compound; symmetry; method; remark; formation energy [eV per atom]
Pd3AuSn6; R-3m; BLYP; doubtful: it includes the strain energy of another functional's geometry; -0.2
CoWAs2; P6_3/mmc; MACE-MPA-0 (machine-learned potential); -; -0.1
Ti8Ru3Pd; P4/mmm; DFT (r2SCAN); -; -0.5
LaPtO4; P-1; MS-PBEl; doubtful: it includes the strain energy of another functional's geometry; -1.4
TaMoCo3Cu; R3m; DFT (r2SCAN); -; 0.0
TlBiCl6; R-3m; PET-OMat-S (machine-learned potential); -; -0.8
KHCl2; P2_1/m; rev-vdW-DF2; -; -1.3
MgZnTiO4; Cm; WC; doubtful: it includes the strain energy of another functional's geometry; -2.6
AgAuGa2S8; P-1; DFT (r2SCAN); -; -0.2
Hg4PbSe4Te; Imm2; DFT (r2SCAN); -; -0.2
WSi; P4/nmm; MACE-MPA-0 (machine-learned potential); -; -0.3
Cr5W2; I4/mmm; PET-OMat-S (machine-learned potential); -; 0.1